Q: What does ωB97M-V/SMD//B3LYP-D4 give for the aqueous cleavage of the Si-H bond of Si(OH)-H on an edge of a ten-atom cage cut from silicon and capped with H, as on a (100) face (a cluster model of silicon) by HF2⁻ with NH4⁺ (3 further explicit waters, etchant at 1 mol/L, its parts already together, direct path with no adduct) (remark: this method missed its lab check; the change with temperature is unreliable)?
A: The Gibbs energy barrier at 80 °C (largest rise from the reactants or any minimum reached first) is 104.7 kJ/mol and the log10 of the Eyring rate per bond in s⁻¹ (80 °C, 1 mol/L of preassociated etchant) is -2.6.

Task: estimate the ωB97M-V/SMD//B3LYP-D4 result for the aqueous cleavage of the Ge-Ge bond of Ge(GeH3)2(OH)-GeH3 (a cluster model of germanium) by water (helped by H3PO4) (3 further explicit waters, etchant at 1 mol/L, direct path with no adduct) (remark: this method missed its lab check; the change with temperature is unreliable; ωB97M-V's barriers for Ge and SiGe are far above those from measured etch rates).
Answer: Gibbs energy barrier at 80 °C (largest rise from the reactants or any minimum reached first) 155.3 kJ/mol, log10 of the Eyring rate per bond in s⁻¹ (80 °C, 1 mol/L of etchant) -10.1, Gibbs energy barrier at 160 °C (largest rise from the reactants or any minimum reached first) 172.3 kJ/mol and log10 of the Eyring rate per bond in s⁻¹ (160 °C, 1 mol/L of etchant) -7.8

Task: estimate the ωB97M-V/SMD//B3LYP-D4 result for the aqueous cleavage of the Ge-O bond of Ge(OH)F2-OSiH3 (a cluster model of SiGe's oxide) by acid hydrolysis with H3O⁺ (3 further explicit waters, etchant at 1 mol/L, associative path) (remark: this method missed its lab check; the change with temperature is unreliable; probably too high, as the hydronium must stay beside the bond).
Answer: Gibbs energy barrier at 80 °C (largest rise from the reactants or any minimum reached first) 62.6 kJ/mol, log10 of the Eyring rate per bond in s⁻¹ (80 °C, 1 mol/L of etchant) 3.6, Gibbs energy barrier at 160 °C (largest rise from the reactants or any minimum reached first) 79.5 kJ/mol and log10 of the Eyring rate per bond in s⁻¹ (160 °C, 1 mol/L of etchant) 3.4

Task: estimate the ωB97M-V/SMD//B3LYP-D4 result for the aqueous cleavage of the Si-O bond of Si(OH)2-O in the ring Si(OH)2O(SiH2O)4 (a cluster model of SiO2) by HF2⁻ with NH4⁺ (3 extra explicit H2O, [preassociated etchant] = 1 M, associative mechanism) (remark: this method missed its lab check; the change with temperature is unreliable).
Answer: Gibbs energy barrier at 80 °C (largest rise from the reactants or any minimum reached first) 51.3 kJ/mol and log10 of the Eyring rate per bond in s⁻¹ (80 °C, 1 mol/L of preassociated etchant) 5.3

Q: What does ωB97M-V/SMD//B3LYP-D4 give for the aqueous cleavage of the Si-O bond of Si(CH3)2(OH)-OSi(OH)3 (a cluster model of a low-k organosilicate) by HO2⁻ (keeping its O-O bond) (3 further explicit waters, etchant at 1 mol/L, associative path) (remark: this method missed its lab check; the change with temperature is unreliable)?
A: The Gibbs energy barrier at 80 °C (largest rise from the reactants or any minimum reached first) is 61.3 kJ/mol and the log10 of the Eyring rate per bond in s⁻¹ (80 °C, 1 mol/L of etchant) is 3.8.

Task: estimate the ωB97M-V/SMD//B3LYP-D4 result for the Si(SiH3)2(OH)-H cluster (silicon model) with its Si-H bond oxidized by peracetic acid and HF in aqueous solution (stepwise oxidation by 1 molar preassociated etchant with 3 added explicit waters) (remark: this method missed its lab check; the change with temperature is unreliable).
Answer: Gibbs energy barrier at 80 °C (largest rise from the reactants or any minimum reached first) 118.7 kJ/mol and log10 of the Eyring rate per bond in s⁻¹ (80 °C, 1 mol/L of preassociated etchant) -4.7

Task: estimate the ωB97M-V/SMD//B3LYP-D4 result for Si nitride Si-N scission by H3PO4 (SiF3-NHSiF3 cluster, aqueous phase) (3 additional explicit H₂O, etchant at 1 mol L⁻¹, associative reaction path) (remark: this method missed its lab check; the change with temperature is unreliable; ωB97M-V's Si-N barriers are far below those from measured etch rates).
Answer: Gibbs energy barrier at 80 °C (largest rise from the reactants or any minimum reached first) 44.7 kJ/mol, log10 of the Eyring rate per bond in s⁻¹ (80 °C, 1 mol/L of etchant) 6.3, Gibbs energy barrier at 160 °C (largest rise from the reactants or any minimum reached first) 55.5 kJ/mol and log10 of the Eyring rate per bond in s⁻¹ (160 °C, 1 mol/L of etchant) 6.3

Task: estimate the ωB97M-V/SMD//B3LYP-D4 result for the HF2⁻ etching step on Si(OH)2-O in the Si(OH)2O(SiH2O)4 ring model of SiO2, cleaving its Si-O bond in water (3 additional explicit H₂O, etchant at 1 mol L⁻¹, associative reaction path) (remark: this method missed its lab check; the change with temperature is unreliable; rough, as its top isn't a saddle).
Answer: Gibbs energy barrier at 80 °C (largest rise from the reactants or any minimum reached first) 49.5 kJ/mol and log10 of the Eyring rate per bond in s⁻¹ (80 °C, 1 mol/L of etchant) 5.6

Task: estimate the ωB97M-V/SMD//B3LYP-D4 result for HF2⁻ attack on a WO2(OH)-OWO2OH cluster representing WO3 with W–O bond rupture in aqueous medium (1 M etchant, 4 more waters treated explicitly, bond from the metal to the incoming group forms first) (remark: this method missed its lab check; the change with temperature is unreliable; the metal has fewer neighbors than in many solids, so may react far more easily than its film; the metal may hold too few waters; ωB97M-V's barriers on metals are below measured ones; forms with a further bridge, which can be much lower, were left out).
Answer: Gibbs energy barrier at 80 °C (largest rise from the reactants or any minimum reached first) 57.8 kJ/mol and log10 of the Eyring rate per bond in s⁻¹ (80 °C, 1 mol/L of etchant) 4.3

Task: estimate the ωB97M-V/SMD//B3LYP-D4 result for OH⁻ attack on a Sc(OH)2(H2O)-OSc(OH)2(H2O) cluster representing Sc2O3 with Sc–O bond rupture in aqueous medium (3 additional explicit water molecules, 1 M etchant, hydrolysis) (remark: this method missed its lab check; the change with temperature is unreliable; a lower path may exist; the metal has fewer neighbors than in many solids, so may react far more easily than its film; the metal may hold too few waters; ωB97M-V's barriers on metals are below measured ones; forms with a further bridge, which can be much lower, were left out).
Answer: Gibbs energy barrier at 80 °C (largest rise from the reactants or any minimum reached first) 40.4 kJ/mol

Q: What does ωB97M-V/SMD//B3LYP-D4 give for the aqueous cleavage of the W-O bond of WO2(OH)-OWO2OH (a cluster model of WO3) by acid hydrolysis with H3O⁺ (6 further explicit waters, etchant at 1 mol/L, hydrolysis) (remark: this method missed its lab check; the change with temperature is unreliable; the metal has fewer neighbors than in many solids, so may react far more easily than its film; the metal may hold too few waters; ωB97M-V's barriers on metals are below measured ones; forms with a further bridge, which can be much lower, were left out)?
A: The Gibbs energy barrier at 80 °C (largest rise from the reactants or any minimum reached first) is 49.3 kJ/mol, the log10 of the Eyring rate per bond in s⁻¹ (80 °C, 1 mol/L of etchant) is 5.6, the Gibbs energy barrier at 160 °C (largest rise from the reactants or any minimum reached first) is 49.9 kJ/mol and the log10 of the Eyring rate per bond in s⁻¹ (160 °C, 1 mol/L of etchant) is 6.9.

Task: estimate the ωB97M-V/SMD//B3LYP-D4 result for the aqueous-phase reaction of H3PO4, aided by H3O⁺, with the silicon nitride model compound Si(NHSiH3)(OH)2-NHSiH3 to break the Si–N bond (3 extra explicit H2O, [preassociated etchant] = 1 M, associative mechanism) (remark: this method missed its lab check; the change with temperature is unreliable; ωB97M-V's Si-N barriers are far below those from measured etch rates).
Answer: Gibbs energy barrier at 80 °C (largest rise from the reactants or any minimum reached first, even off the path) 37.2 kJ/mol, log10 of the Eyring rate per bond in s⁻¹ (80 °C, 1 mol/L of preassociated etchant) 7.4, Gibbs energy barrier at 160 °C (largest rise from the reactants or any minimum reached first, even off the path) 55.2 kJ/mol and log10 of the Eyring rate per bond in s⁻¹ (160 °C, 1 mol/L of preassociated etchant) 6.3